Calculated properties

* Nb$_{2}$Te$_{3}$ (C2/m): PBEsol volume per atom 23.7 Å^3/atom